Calculated properties

Within DFT-HSE06, N on O's site next to Sc on Zr's site in monoclinic ZrO2 [P21/c] (charge +1, spin 1/2, on the O site with 3 Zr at a mean 2.09 Å, about C1 symmetry, nucleus: Zr with 7 O at 2.04 to 2.29 Å, 3.11 Å from the atom with the most spin) is found to have a ⁹¹Zr quadrupole coupling constant CQ of -36.1 MHz, a quadrupolar asymmetry parameter ηQ of 0.83, a ∫(ρ↑ − ρ↓) dV over the atom's Voronoi cell of 0.011 electrons, a s-orbital spin population in the atom's PAW sphere of 0.003 electrons, a Np↑ − Np↓ in the atom's PAW sphere of 0.001 electrons and an integrated d spin density inside the atomic PAW sphere of 0.007 electrons.